| Compound | Case | Theory | Remark | Cu-Cl distance at the transition state (a bond that the reaction forms) [Å] | Cu-Cl distance at the transition state (a bond that the reaction breaks, shortest of 3) [Å] | Cu-Cl distance at the transition state (a bond that the reaction breaks, longest of 3) [Å] | Lower bound on the transition state's imaginary frequency [cm-1] |
|---|---|---|---|---|---|---|---|
| Cu(111) with its terrace covered by 1.1 Cl per nm² | etch step *CuCl + *Cl → CuCl2(g) (the Cu is an adatom, and takes Cl from the terrace), in-plane supercell area: 0.88 nm2 | r2SCAN+rVV10 | the saddle may be that of another motion | 3.32 | 2.34 | 2.44 | 36 |